Relaxed structures from a DFT study of these cases:
- W on Ga's site with added H near the interface of amorphous Al2O3 on β-Ga2O3(-201)
- W on Ga's site near the interface of amorphous Al2O3 on β-Ga2O3(-201)

They can include metastable forms and reference structures, such as a clean host or a free molecule. Learned potentials proposed many of the starting structures, and made any amorphous part.

A periodic cell (Al48Ga59O162W, net moment 3 μB), relaxed in HSE06:
270
Lattice="10.5862 0 0 0.3246 10.5813 0 0 0 25.3893" pbc="T T T"
Al 0.46 9.941 0.017
Ga 5.966 8.688 0.106
Ga 3.67 6.662 0.211
Ga 9.871 2.256 0.343
Ga 7.828 0.148 0.41
Ga 1.68 4.24 0.428
O 3.366 4.859 0.811
O 5.442 6.947 0.761
O 7.602 9.081 1.017
O 0.981 2.674 1.069
O 0.394 5.52 1.059
O 4.761 9.96 1.095
O 9.589 0.47 1.163
O 3.877 1.914 1.235
O 6.199 4.019 1.153
O 8.388 6.136 1.155
O 6.646 1.435 1.251
O 2.607 7.7 1.277
O 10.484 8.496 1.306
O 1.843 10.431 1.309
O 8.802 3.388 1.398
Ga 6.443 5.891 2.003
Ga 4.332 3.767 2.076
Ga 2.067 1.607 2.225
Ga 1.035 7.198 2.236
Ga 8.684 8.03 2.173
Ga 3.212 9.282 2.153
Ga 5.064 0.795 2.407
Ga 7.263 2.9 2.469
Ga 9.364 4.95 2.466
Ga 10.837 10.114 2.615
O 4.927 5.321 3.102
O 7.111 7.367 3.132
O 2.749 3.222 3.153
O 3.313 0.389 3.289
O 5.502 2.524 3.325
O 9.889 6.717 3.252
O 7.657 4.638 3.352
O 2.073 6.045 3.414
O 4.289 8.19 3.404
O 1.48 8.841 3.401
O 9.248 9.454 3.435
O 0.609 1.085 3.463
O 6.45 10.259 3.504
O 8.319 1.763 3.587
O 10.505 3.927 3.552
Ga 1.636 4.378 4.039
Ga 3.783 6.503 3.953
Ga 5.986 8.538 4.006
Ga 7.789 0.102 4.15
Ga 9.998 2.265 4.147
Ga 3.202 0.495 5.148
Ga 9.757 6.881 5.123
Ga 5.405 2.642 5.184
Ga 7.561 4.765 5.2
Ga 1.384 8.959 5.24
O 4.892 0.965 5.717
O 7.098 3.073 5.739
O 9.259 5.213 5.718
O 0.845 7.292 5.733
O 3.078 9.408 5.735
O 4.325 3.901 5.917
O 1.44 4.551 5.897
O 3.681 6.618 5.857
O 5.877 8.706 5.889
O 7.689 0.246 5.989
O 2.01 1.618 5.956
O 9.862 2.383 5.992
O 6.443 5.973 5.956
O 8.619 8.049 5.953
O 10.784 10.141 5.992
Ga 4.109 8.338 6.929
Ga 0.477 1.092 7.002
Ga 8.121 2.021 7.005
W 2.672 3.272 7.007
Ga 10.256 4.153 6.987
Ga 4.9 5.412 6.954
Ga 1.892 6.269 6.954
Ga 7.072 7.495 6.964
Ga 9.23 9.573 6.992
Ga 6.262 10.479 6.97
O 9.318 0.761 8.011
O 6.586 1.426 8.003
O 0.835 2.864 8.007
O 8.717 3.576 8.009
O 3.146 5.109 7.994
O 0.353 5.657 8.006
O 5.299 7.126 7.981
O 2.527 7.797 7.95
O 7.468 9.223 7.995
O 4.735 9.853 7.972
O 1.556 0.053 8.242
O 5.902 4.306 8.233
O 8.096 6.421 8.228
O 10.275 8.514 8.233
O 3.824 2.084 8.252
Ga 3.266 0.441 8.794
Ga 5.466 2.618 8.822
Ga 7.579 4.765 8.817
Ga 9.786 6.842 8.807
Ga 1.381 8.957 8.787
Ga 5.183 7.251 9.85
Ga 9.2 0.901 9.869
Ga 0.786 3.031 9.871
Ga 2.995 5.157 9.871
Ga 7.356 9.358 9.86
O 0.309 1.345 10.42
O 2.504 3.458 10.371
O 4.686 5.585 10.442
O 6.871 7.681 10.429
O 9.044 9.801 10.422
O 3.129 0.615 10.648
O 8.046 2.102 10.646
O 10.225 4.23 10.65
O 4.017 8.431 10.631
O 1.263 9.077 10.647
O 6.195 10.564 10.623
O 5.317 2.766 10.678
O 7.484 4.888 10.685
O 1.839 6.33 10.682
O 9.678 6.981 10.672
Ga 1.36 0.271 11.64
Ga 4.651 9.976 11.644
Ga 6.49 1.519 11.666
Ga 3.54 2.405 11.659
Ga 8.672 3.65 11.67
Ga 5.708 4.525 11.721
Ga 0.264 5.761 11.699
Ga 7.897 6.626 11.72
Ga 2.463 7.867 11.675
Ga 10.091 8.73 11.675
O 1.987 1.815 12.627
O 10.708 10.284 12.632
O 4.737 1.168 12.725
O 4.123 3.958 12.655
O 6.327 6.066 12.709
O 8.529 8.173 12.666
O 2.879 9.601 12.681
O 9.717 2.576 12.845
O 6.938 3.296 12.751
O 9.125 5.414 12.784
O 0.687 7.532 12.797
O 5.689 8.907 12.847
O 7.526 0.441 12.851
O 1.304 4.673 12.86
O 3.469 6.84 12.962
Ga 9.224 0.897 13.358
Ga 0.825 2.997 13.398
Ga 7.372 9.347 13.425
Ga 2.97 5.146 13.463
Ga 5.166 7.267 13.474
Al 2.797 9.726 14.449
Al 4.673 1.206 14.529
Al 6.894 3.376 14.548
Al 9.147 5.491 14.605
Al 0.564 7.641 14.611
O 4.453 10.149 14.947
O 6.301 1.756 15.006
O 1.301 0.241 15.149
O 8.552 3.872 15.083
O 0.195 5.972 15.122
O 9.09 0.977 15.193
O 0.742 2.903 15.223
O 5.673 4.525 15.218
O 2.165 8.234 15.169
O 2.883 5.036 15.269
O 8.022 6.672 15.323
O 5.348 7.37 15.317
O 7.271 9.487 15.263
O 3.531 2.303 15.367
O 9.989 8.754 15.408
Al 6.443 6.066 15.923
Al 1.859 1.706 16.013
Al 7.312 0.671 16.119
Al 4.065 3.893 16.111
Al 9.65 2.728 16.216
Al 5.57 9.05 16.171
Al 10.502 10.353 16.18
Al 8.462 8.294 16.434
Al 1.37 5.157 16.454
Al 2.34 8.313 16.974
O 5.645 0.123 17.062
O 0.112 1.37 17.125
O 7.976 2.256 17.066
O 10.494 4.169 17.187
O 8.723 10.204 17.241
O 1.504 6.785 17.35
O 6.755 8.079 17.343
O 3.951 9.044 17.259
O 2.665 4.186 17.438
O 6.93 5.247 17.397
O 2.606 1.028 17.548
O 1.04 9.459 17.456
O 5.098 3.518 17.674
O 9.31 7.191 17.709
Al 4.094 0.134 17.914
Al 6.978 3.402 18.087
Al 1.079 0.425 18.287
Al 8.206 5.945 18.363
Al 3.819 4.119 18.734
Al 0.327 7.417 18.692
Al 7.791 0.535 18.82
Al 10.217 4.105 18.916
O 8.467 4.256 18.974
Al 6.63 8.27 19.114
O 6.625 1.914 19.166
O 10.699 5.745 19.557
O 2.108 7.908 19.622
O 4.366 0.442 19.662
O 4.174 5.564 19.67
O 7.479 6.803 19.722
O 4.925 8.341 19.711
O 7.547 9.63 19.706
O 9.137 0.684 19.894
O 0.457 2.873 19.86
O 10.305 8.584 19.921
O 1.161 0.175 19.955
O 3.482 2.939 20.003
Al 3.61 7.178 20.119
Al 5.214 2.065 20.277
Al 1.932 3.066 20.818
Al 1.231 9.105 20.841
Al 4.411 9.712 20.791
Al 10.521 1.273 20.903
Al 9.059 9.603 20.863
O 5.805 3.717 20.971
Al 5.027 5.298 21.343
Al 0.319 5.816 21.305
Al 7.984 6.493 21.395
O 1.66 4.656 21.666
O 9.234 5.233 21.835
O 4.091 6.863 21.801
O 2.913 9.425 21.761
O 8.647 8.027 21.917
O 10.597 10.238 21.916
O 5.403 1.473 21.971
O 1.562 1.824 21.953
O 0.903 7.315 21.998
O 6.405 6.239 22.074
O 5.538 9.32 22.08
O 9.487 2.206 22.238
O 8.142 10.535 22.324
Al 6.158 0.066 22.745
Al 5.603 3.132 22.76
O 4.285 4.408 22.765
Al 5.481 7.647 22.818
Al 8.883 3.731 22.899
Al 9.259 0.643 23.211
Al 2.643 4.76 23.163
O 7.186 3.694 23.49
Al 3.102 9.411 23.55
Al 1.73 1.72 23.674
Al 0.975 7.371 23.728
Al 8.623 8.3 23.66
O 6.915 7.972 23.978
O 3.048 0.533 24.096
O 2.05 3.409 24.141
O 2.192 6.134 24.207
O 9.861 7.045 24.233
O 4.265 8.162 24.179
O 1.525 8.951 24.255
O 0.233 1.027 24.354
O 5.267 2.415 24.404
O 9.742 4.151 24.405
O 9.415 9.727 24.398
O 6.189 10.498 24.496
O 8.256 1.669 24.674
Al 4.484 0.971 25.141
Al 6.815 2.874 25.144
Al 9.58 5.662 25.289

A periodic cell (Al48Ga59O162W, charge -1, net moment 2 μB), relaxed in HSE06:
270
Lattice="10.5862 0 0 0.3246 10.5813 0 0 0 25.3893" pbc="T T T"
Al 0.461 9.935 0.018
Ga 5.965 8.687 0.104
Ga 3.672 6.654 0.213
Ga 9.871 2.248 0.344
Ga 7.828 0.148 0.407
Ga 1.682 4.233 0.433
O 5.445 6.943 0.746
O 3.372 4.852 0.794
O 0.401 5.517 1.044
O 7.606 9.077 1
O 0.982 2.663 1.055
O 6.2 4.017 1.141
O 8.391 6.133 1.141
O 4.762 9.959 1.079
O 9.588 0.468 1.154
O 6.649 1.438 1.234
O 3.88 1.909 1.225
O 2.605 7.701 1.261
O 10.487 8.499 1.291
O 1.842 10.429 1.298
O 8.797 3.388 1.376
Ga 6.444 5.889 1.998
Ga 4.334 3.764 2.072
Ga 2.068 1.603 2.223
Ga 1.037 7.198 2.233
Ga 8.685 8.029 2.169
Ga 3.211 9.279 2.15
Ga 5.061 0.794 2.407
Ga 7.264 2.899 2.466
Ga 9.364 4.951 2.461
Ga 10.837 10.113 2.615
O 2.747 3.222 3.134
O 4.928 5.32 3.089
O 7.111 7.366 3.117
O 9.891 6.718 3.239
O 3.312 0.385 3.282
O 5.503 2.521 3.316
O 7.657 4.636 3.341
O 2.076 6.043 3.401
O 4.29 8.187 3.391
O 1.483 8.839 3.392
O 9.247 9.454 3.424
O 0.609 1.085 3.454
O 10.508 3.924 3.537
O 6.452 10.255 3.49
O 8.322 1.76 3.574
Ga 1.639 4.377 4.039
Ga 3.786 6.499 3.956
Ga 5.986 8.533 4.007
Ga 10 2.265 4.149
Ga 7.788 0.101 4.15
Ga 3.201 0.496 5.146
Ga 9.754 6.883 5.117
Ga 5.403 2.642 5.181
Ga 7.56 4.766 5.195
Ga 1.383 8.958 5.237
O 4.893 0.963 5.713
O 7.098 3.073 5.734
O 9.26 5.212 5.712
O 0.844 7.29 5.728
O 3.077 9.408 5.731
O 4.321 3.903 5.911
O 1.436 4.551 5.897
O 6.44 5.975 5.949
O 3.678 6.62 5.858
O 8.616 8.052 5.949
O 5.875 8.709 5.889
O 7.688 0.249 5.989
O 2.006 1.619 5.952
O 9.86 2.383 5.991
O 10.782 10.142 5.985
Ga 4.108 8.339 6.931
Ga 0.475 1.091 6.999
Ga 8.118 2.022 7.006
W 2.67 3.272 7.004
Ga 10.254 4.155 6.987
Ga 4.899 5.413 6.951
Ga 1.889 6.271 6.956
Ga 7.071 7.496 6.961
Ga 9.23 9.573 6.99
Ga 6.26 10.48 6.972
O 9.317 0.76 8.012
O 6.585 1.425 8.009
O 0.836 2.862 8.008
O 8.717 3.575 8.014
O 3.146 5.106 7.995
O 0.354 5.656 8.013
O 5.299 7.125 7.983
O 2.527 7.796 7.956
O 7.468 9.224 7.997
O 4.734 9.854 7.979
O 1.55 0.056 8.249
O 5.899 4.311 8.238
O 8.092 6.425 8.233
O 10.27 8.518 8.24
O 3.818 2.089 8.259
Ga 3.262 0.442 8.796
Ga 5.464 2.621 8.823
Ga 7.578 4.766 8.819
Ga 9.785 6.842 8.81
Ga 1.38 8.957 8.79
Ga 5.182 7.25 9.849
Ga 9.199 0.901 9.867
Ga 0.785 3.031 9.869
Ga 2.994 5.156 9.869
Ga 7.354 9.358 9.858
O 0.304 1.349 10.434
O 2.5 3.46 10.387
O 6.867 7.684 10.445
O 9.04 9.804 10.438
O 4.682 5.588 10.456
O 4.017 8.429 10.644
O 6.195 10.562 10.636
O 3.127 0.617 10.657
O 8.047 2.1 10.66
O 5.314 2.767 10.686
O 10.225 4.227 10.662
O 7.482 4.889 10.695
O 1.839 6.328 10.695
O 9.675 6.982 10.682
O 1.261 9.079 10.657
Ga 1.358 0.27 11.643
Ga 4.649 9.974 11.645
Ga 6.488 1.519 11.666
Ga 3.538 2.404 11.664
Ga 8.67 3.649 11.671
Ga 5.706 4.525 11.724
Ga 0.263 5.759 11.701
Ga 7.896 6.626 11.725
Ga 2.463 7.866 11.678
Ga 10.09 8.729 11.68
O 1.988 1.81 12.645
O 10.709 10.281 12.649
O 4.736 1.169 12.735
O 4.125 3.954 12.671
O 6.329 6.062 12.727
O 8.531 8.17 12.683
O 2.879 9.602 12.69
O 6.936 3.296 12.761
O 9.124 5.413 12.795
O 0.686 7.532 12.807
O 7.519 0.446 12.868
O 9.711 2.581 12.862
O 1.299 4.676 12.876
O 5.682 8.911 12.864
O 3.464 6.844 12.977
Ga 9.222 0.898 13.357
Ga 0.824 2.996 13.399
Ga 7.371 9.347 13.424
Ga 2.969 5.145 13.464
Ga 5.165 7.266 13.476
Al 4.671 1.208 14.531
Al 6.891 3.377 14.55
Al 2.795 9.727 14.452
Al 9.145 5.49 14.609
Al 0.563 7.641 14.612
O 6.297 1.759 15.021
O 4.449 10.153 14.961
O 8.546 3.874 15.099
O 0.192 5.974 15.134
O 1.298 0.238 15.161
O 9.088 0.979 15.198
O 0.741 2.902 15.229
O 5.67 4.524 15.228
O 2.163 8.236 15.177
O 2.882 5.037 15.275
O 8.022 6.671 15.335
O 5.346 7.37 15.326
O 7.27 9.487 15.268
O 3.53 2.303 15.376
O 9.989 8.753 15.415
Al 6.44 6.066 15.927
Al 1.858 1.707 16.016
Al 7.314 0.667 16.118
Al 4.063 3.894 16.113
Al 9.649 2.725 16.218
Al 5.571 9.05 16.172
Al 10.502 10.354 16.18
Al 8.461 8.294 16.434
Al 1.369 5.157 16.454
Al 2.339 8.312 16.977
O 5.647 0.119 17.071
O 0.11 1.37 17.131
O 7.979 2.249 17.08
O 10.494 4.169 17.191
O 8.724 10.202 17.242
O 6.756 8.079 17.347
O 3.949 9.043 17.264
O 2.662 4.184 17.443
O 6.925 5.248 17.404
O 1.506 6.784 17.355
O 1.038 9.456 17.462
O 2.604 1.027 17.552
O 5.097 3.515 17.679
O 9.31 7.191 17.713
Al 4.092 0.133 17.914
Al 6.977 3.403 18.091
Al 1.077 0.424 18.289
Al 8.204 5.948 18.364
Al 3.818 4.119 18.736
Al 0.328 7.419 18.692
Al 7.795 0.542 18.814
Al 10.218 4.108 18.918
O 8.467 4.259 18.977
Al 6.632 8.276 19.115
O 6.625 1.915 19.17
O 10.702 5.747 19.558
O 2.109 7.91 19.621
O 4.364 0.445 19.661
O 4.174 5.567 19.666
O 7.479 6.808 19.723
O 4.926 8.344 19.706
O 7.55 9.636 19.703
O 9.144 0.687 19.885
O 0.459 2.877 19.859
O 10.306 8.586 19.919
O 1.165 0.175 19.957
O 3.48 2.941 20.005
Al 3.612 7.182 20.116
Al 5.212 2.067 20.275
Al 1.931 3.069 20.822
Al 1.231 9.105 20.844
Al 4.413 9.714 20.79
Al 10.523 1.274 20.903
Al 9.06 9.609 20.863
O 5.805 3.72 20.965
Al 5.027 5.3 21.342
Al 0.32 5.819 21.306
Al 7.985 6.497 21.396
O 1.661 4.66 21.665
O 9.234 5.236 21.827
O 4.095 6.866 21.794
O 2.917 9.426 21.758
O 8.648 8.032 21.916
O 10.598 10.239 21.911
O 5.402 1.474 21.965
O 1.563 1.825 21.952
O 0.903 7.321 21.993
O 6.406 6.24 22.072
O 5.55 9.321 22.066
O 9.489 2.207 22.227
O 8.145 10.546 22.31
Al 6.162 0.069 22.738
Al 5.604 3.132 22.759
O 4.285 4.407 22.758
Al 5.484 7.652 22.817
Al 8.884 3.73 22.893
Al 9.259 0.646 23.212
Al 2.645 4.759 23.166
O 7.188 3.693 23.481
Al 3.104 9.414 23.55
Al 1.731 1.719 23.676
Al 0.978 7.372 23.726
Al 8.627 8.295 23.664
O 6.918 7.972 23.971
O 3.052 0.535 24.089
O 2.053 3.408 24.137
O 2.198 6.14 24.192
O 9.864 7.041 24.224
O 4.271 8.171 24.166
O 1.525 8.954 24.245
O 0.234 1.023 24.345
O 5.271 2.413 24.396
O 9.748 4.154 24.387
O 9.417 9.725 24.386
O 6.193 10.497 24.483
O 8.261 1.664 24.657
Al 4.49 0.967 25.14
Al 6.819 2.871 25.145
Al 9.585 5.656 25.283

A periodic cell (Al48Ga59HO162W), relaxed in r2SCAN:
271
Lattice="10.5862 0 0 0.3246 10.5813 0 0 0 25.3893" pbc="T T T"
Al 0.461 9.93 0.026
Ga 5.976 8.683 0.112
Ga 3.686 6.651 0.214
Ga 9.875 2.257 0.346
Ga 7.833 0.144 0.424
Ga 1.695 4.23 0.437
O 3.386 4.846 0.808
O 5.459 6.943 0.757
O 7.617 9.067 1.018
O 0.985 2.666 1.075
O 6.226 4.014 1.144
O 0.406 5.511 1.078
O 4.768 9.941 1.088
O 9.596 0.465 1.179
O 3.882 1.897 1.22
O 8.393 6.127 1.167
O 6.656 1.434 1.266
O 2.612 7.683 1.279
O 10.49 8.484 1.315
O 1.848 10.415 1.31
O 8.835 3.377 1.441
Ga 6.474 5.896 1.993
Ga 4.36 3.759 2.076
Ga 2.082 1.585 2.202
Ga 8.699 8.032 2.189
Ga 3.233 9.257 2.154
Ga 1.05 7.181 2.255
Ga 5.077 0.802 2.414
Ga 7.261 2.905 2.494
Ga 9.395 4.939 2.49
Ga 10.848 10.108 2.631
O 2.77 3.186 3.132
O 4.96 5.339 3.062
O 7.135 7.362 3.147
O 3.317 0.36 3.264
O 5.477 2.538 3.333
O 9.903 6.71 3.269
O 7.68 4.634 3.368
O 2.096 6.034 3.447
O 4.294 8.172 3.424
O 1.486 8.822 3.413
O 0.638 1.077 3.488
O 9.261 9.457 3.458
O 6.476 10.235 3.46
O 8.32 1.778 3.614
O 10.553 3.94 3.594
Ga 1.711 4.352 4.049
Ga 3.82 6.46 3.995
Ga 5.995 8.531 4.005
Ga 10.014 2.27 4.133
Ga 7.785 0.111 4.152
Ga 3.231 0.456 5.11
Ga 9.743 6.86 5.139
Ga 5.183 2.735 5.216
Ga 7.543 4.748 5.211
Ga 1.366 8.933 5.249
O 4.13 4.305 5.501
O 4.94 0.895 5.598
O 9.264 5.181 5.74
O 6.951 3.1 5.762
O 0.843 7.252 5.755
O 3.037 9.428 5.77
O 1.564 4.422 5.949
O 6.446 6.016 5.924
O 3.648 6.742 5.891
O 8.616 8.058 5.947
O 5.875 8.728 5.893
O 7.686 0.269 5.996
O 2.086 1.614 5.985
O 9.853 2.385 5.986
O 10.776 10.144 5.986
H 4.57 2.945 6.944
W 2.894 3.188 6.921
Ga 4.895 5.477 6.903
Ga 4.094 8.37 6.942
Ga 6.242 10.489 6.931
Ga 0.459 1.095 7.004
Ga 8.043 2.033 6.982
Ga 10.286 4.101 6.985
Ga 1.925 6.261 6.968
Ga 7.073 7.516 6.968
Ga 9.221 9.584 6.994
O 9.284 0.773 8.003
O 6.479 1.449 7.996
O 0.941 2.832 7.96
O 8.717 3.55 8.004
O 3.225 5.062 7.957
O 0.39 5.612 8.002
O 5.309 7.165 7.981
O 2.534 7.765 8.012
O 7.456 9.244 7.99
O 4.703 9.906 7.968
O 1.503 0.008 8.236
O 5.882 4.351 8.205
O 8.1 6.408 8.209
O 10.252 8.485 8.219
O 3.527 2.137 8.459
Ga 5.343 2.662 8.764
Ga 7.571 4.752 8.799
Ga 9.793 6.801 8.791
Ga 1.345 8.915 8.801
Ga 3.184 0.369 8.855
Ga 0.801 3.037 9.831
Ga 5.177 7.269 9.847
Ga 9.197 0.913 9.861
Ga 2.99 5.177 9.85
Ga 7.348 9.373 9.854
O 0.312 1.357 10.407
O 2.471 3.517 10.431
O 4.675 5.603 10.437
O 6.87 7.69 10.422
O 9.042 9.808 10.415
O 8.03 2.112 10.622
O 5.274 2.78 10.639
O 10.215 4.234 10.602
O 1.823 6.355 10.643
O 4.002 8.456 10.612
O 6.172 10.571 10.61
O 3.099 0.61 10.682
O 7.469 4.89 10.666
O 9.67 6.978 10.655
O 1.243 9.086 10.654
Ga 6.472 1.531 11.633
Ga 8.666 3.655 11.643
Ga 1.341 0.282 11.658
Ga 3.523 2.423 11.667
Ga 5.698 4.531 11.704
Ga 0.259 5.759 11.673
Ga 7.892 6.629 11.704
Ga 2.451 7.877 11.67
Ga 10.083 8.733 11.669
Ga 4.642 9.982 11.66
O 1.98 1.821 12.646
O 10.695 10.289 12.64
O 4.729 1.176 12.713
O 6.921 3.292 12.725
O 4.128 3.961 12.668
O 6.327 6.065 12.702
O 8.529 8.17 12.664
O 2.867 9.598 12.687
O 7.51 0.447 12.828
O 9.708 2.584 12.824
O 9.117 5.408 12.761
O 0.683 7.531 12.785
O 5.685 8.904 12.839
O 1.292 4.687 12.85
O 3.464 6.844 12.941
Ga 9.204 0.909 13.349
Ga 0.811 3.011 13.394
Ga 7.371 9.35 13.416
Ga 2.962 5.152 13.457
Ga 5.161 7.263 13.469
Al 4.664 1.21 14.519
Al 6.88 3.38 14.526
Al 2.789 9.726 14.453
Al 9.133 5.493 14.588
Al 0.559 7.638 14.601
O 4.45 10.15 14.939
O 6.293 1.759 14.994
O 1.292 0.249 15.145
O 8.539 3.872 15.065
O 10.768 5.969 15.112
O 9.079 0.984 15.185
O 0.732 2.923 15.221
O 5.662 4.53 15.203
O 2.161 8.229 15.166
O 2.876 5.05 15.264
O 8.008 6.676 15.308
O 5.33 7.37 15.314
O 7.263 9.49 15.255
O 3.52 2.309 15.351
O 9.983 8.754 15.395
Al 6.431 6.067 15.92
Al 1.851 1.719 16.01
Al 7.301 0.676 16.115
Al 4.059 3.896 16.095
Al 9.633 2.734 16.212
Al 5.56 9.053 16.165
Al 10.496 10.355 16.171
Al 1.35 5.151 16.444
Al 8.457 8.293 16.425
Al 2.335 8.305 16.974
O 5.639 0.129 17.056
O 0.104 1.377 17.121
O 7.967 2.259 17.061
O 10.468 4.175 17.185
O 8.719 10.202 17.233
O 1.496 6.776 17.344
O 6.745 8.078 17.335
O 3.945 9.047 17.255
O 2.64 4.163 17.425
O 6.927 5.243 17.392
O 1.034 9.458 17.45
O 2.601 1.036 17.544
O 5.088 3.509 17.659
O 9.305 7.186 17.7
Al 4.088 0.14 17.914
Al 6.968 3.398 18.089
Al 1.072 0.428 18.285
Al 8.206 5.935 18.363
Al 3.803 4.105 18.719
Al 0.32 7.411 18.689
Al 7.791 0.53 18.819
Al 10.21 4.095 18.919
O 8.457 4.245 18.987
Al 6.623 8.263 19.111
O 6.619 1.904 19.163
O 10.696 5.738 19.556
O 2.1 7.899 19.614
O 4.363 0.434 19.663
O 4.169 5.552 19.653
O 7.479 6.798 19.721
O 4.919 8.331 19.706
O 7.541 9.625 19.705
O 9.142 0.682 19.887
O 0.461 2.864 19.856
O 10.296 8.577 19.919
O 1.165 0.164 19.953
O 3.482 2.928 19.997
Al 3.604 7.166 20.108
Al 5.21 2.055 20.275
Al 1.936 3.058 20.819
Al 1.227 9.095 20.846
Al 4.408 9.703 20.792
Al 10.525 1.266 20.902
Al 9.053 9.596 20.867
O 5.81 3.709 20.962
Al 5.027 5.288 21.334
Al 0.324 5.811 21.305
Al 7.985 6.487 21.396
O 1.662 4.649 21.667
O 9.239 5.229 21.84
O 4.084 6.85 21.793
O 2.91 9.415 21.763
O 8.646 8.023 21.925
O 10.599 10.231 21.918
O 5.394 1.463 21.971
O 1.569 1.812 21.953
O 0.903 7.315 21.999
O 6.404 6.228 22.073
O 5.542 9.306 22.077
O 9.496 2.202 22.238
O 8.144 10.544 22.315
Al 6.159 0.057 22.741
Al 5.606 3.124 22.758
O 4.288 4.397 22.761
Al 5.479 7.632 22.822
Al 8.889 3.727 22.9
Al 9.262 0.636 23.215
Al 2.647 4.749 23.168
O 7.19 3.69 23.486
Al 3.098 9.397 23.553
Al 1.735 1.708 23.677
Al 0.977 7.359 23.733
Al 8.626 8.281 23.677
O 6.916 7.957 23.982
O 3.052 0.518 24.095
O 2.058 3.396 24.146
O 2.188 6.119 24.214
O 9.864 7.028 24.243
O 4.261 8.146 24.177
O 1.522 8.941 24.261
O 0.236 1.017 24.357
O 5.268 2.406 24.403
O 9.748 4.133 24.418
O 9.415 9.719 24.401
O 6.202 10.491 24.496
O 8.26 1.667 24.682
Al 4.487 0.956 25.137
Al 6.815 2.868 25.144
Al 9.587 5.647 25.305
